First-principles data

crystal; space group; system; functional; remark; result
gaseous RuCl2(CO)3; -; name: tricarbonyldichlororuthenium; binary-encounter-Bethe (BEB) theory on G0W0 levels//ωB97X-D3(BJ); not checked against measurements; "peak electron-impact TICS 21.0 Å²; electron energy at the ionization cross section maximum 80 eV"
gallium arsenide GaAs; F-43m, no. 216; V_Ga defect at the pure-edge Lomer dislocation with Ga core, Burgers vector 1/2⟨110⟩, line along ⟨110⟩, glide plane (001), core structure: 5/7 ring, one defect per 16.0 Å of line; HSE06 on r2SCAN geometries; "the same calculation in r2SCAN missed its lab check in Si; may be much too strong, as the cell's other dislocations add to the shear; includes the potential of a charged line, which depends on the cell; the crystal between the cell's cores is strongly sheared; a neighbour fills the vacancy at the core or in the bulk"; "binding energy of the defect to the dislocation, positive for attraction, Fermi level 47% of the way from VBM to CBM, charge state +3 at the core vs -2 in the bulk 1.41 eV; binding energy to the dislocation in charge state +3 (positive = attractive) 2.69 eV; binding energy to the dislocation in charge state -2 (positive = attractive) 0.74 eV; binding energy to the dislocation in charge state -3 (positive = attractive) 0.49 eV"
gallium nitride GaN; -; Cd on the Ga site complexed with In on the Ga site, charge 0, spin 1/2, about Cs symmetry, nucleus: N with 2 Ga at 1.89 Å, 1 In at 2.11 Å and 1 Cd at 2.14 Å, 3.39 Å from the atom with the most spin; r2SCAN on HSE06 geometries; -; "CQ(¹⁴N) 0.77 MHz; net unpaired spin inside the atomic Voronoi polyhedron 0.147 electrons"
a-In-Zn-O (cation ratio In:Zn = 5:1); -; "O atom (bonded to 2 In and 2 Zn; 3.72 Å from the defect) at interstitial H (charge +1; as a hydroxyl; nearest metals Zn at 2.3 Å, Zn at 2.3 Å, In at 2.5 Å, In at 2.6 Å and In at 2.7 Å)"; LAK on r2SCAN geometries; "such values missed their lab check; a learned potential made the glass"; ¹⁷O quadrupole coupling C_Q (eQV_zz/h) 1.48 MHz
lone niobium atom on a free-standing one-layer InSe membrane with one missing Se atom in the top face; -; -; r2SCAN+rVV10; "not checked against measurements; the highest hop lies on one face, not in the crossing; assumes that the spin changes freely"; penetration barrier through the sheet from the most stable site 1.88 eV
Ta; Im-3m, no. 229; Li dissolved; PBEsol on r2SCAN geometries; "the same calculation in r2SCAN missed its lab check; this route is in doubt"; equilibrium activation enthalpy of interstitial diffusion, with its most stable site as the zero of energy 2.51 eV
4H-SiC; -; C-on-Si antisite defect complexed with Mg on the Si site, 4H polytype, charge -1, spin 1/2, on the quasi-cubic site of Si and the quasi-cubic site of Si, about C1 symmetry, nucleus: C with 1 C at 1.67 Å and 3 Si at 1.92 to 1.94 Å, 2.5 Å from the atom with the most spin; r2SCAN on HSE06 geometries; in a test radical the isotropic part was over 25% off the all-electron value; "isotropic HFCC for ¹³C 43.7 MHz; dipolar part of the ¹³C hyperfine interaction, (A∥ − A_iso)/2 8.08 MHz"
amorphous In-Ga-Zn oxide (In:Ga:Zn = 1:4:1); -; "Ga atom (bonded to 4 O; 3.37 Å from the defect) at an O vacancy (charge +2; the missing O was bonded to 2 Ga and 1 Zn; nearest metals Ga at 1.9 Å, Zn at 2.1 Å, Ga at 2.6 Å, Ga at 3.4 Å and Ga at 3.4 Å)"; DFT (r2SCAN); "not checked against measurements; a learned potential made the glass; includes a lasting rearrangement of the glass; without the cell's charged background, about 0.2 eV higher per unit of positive charge; with the core hole its sign may differ"; "Ga 1s XPS binding energy shift (initial-state approximation) referenced to the mean of all Ga sites in the defect-free film 0.29 eV; initial-state Ga 1s core-level shift (CLS) from the same atom's binding energy in the pristine structure 0.23 eV"
an extra Rh atom in amorphous TiO2; -; charge +3, mean over cells; PBEsol on r2SCAN geometries; "not checked against measurements; a learned potential made the glass"; energy barrier to migrate 10 Å from the most stable site 3.06 eV
zirconium in place of an ruthenium atom in amorphous Ru50Zr50; -; sample mean, one value per site; PBEsol on r2SCAN geometries; "not checked against measurements; a learned potential made the glass"; site-substitution energy against elemental bulk Zr and Ru 0.73 eV
β-Ga2O3; C2/m, no. 12; Zr on the Ga site complexed with interstitial O, charge 0, spin 1/2, on the Ga site with 6 O at a mean 2.00 Å, about C1 symmetry, nucleus: Ga with 4 O at 1.83 to 1.89 Å, 2.38 Å from the atom with the most spin; hybrid DFT (HSE06); this charge is never the stable one; "CQ(⁶⁹Ga) 27.3 MHz; ηQ 0.30; net unpaired spin inside the atomic Voronoi polyhedron -0.006 electrons; spin-up minus spin-down s occupation in the atom's PAW sphere -0.002 electrons; p contribution to the site's PAW-sphere spin magnetisation -0.004 electrons"
amorphous HfO2 with a surface fluorine density of 6.7 nm⁻²; -; O atom (bonded to C) of intact adsorbed CO2, θ = 0.84 nm⁻²; r2SCAN ΔSCF on r2SCAN+rVV10 geometries; "its lab check passed, but had no case like this; one small patch, and a learned potential made the glass; the surface is metastable, as it has a lower form; a bond of the surface opens; less sure, as electrons probably drifted into a level that the hole pulls down"; "O 1s core ionization energy (relative to the vacuum level of the surface with no adsorbate, calibrated using one experimental peak) 541.28 eV; O 1s CLS relative to the substrate component 5.65 eV; O 1s core-level shift from the substrate line (final-state part only) 2.29 eV"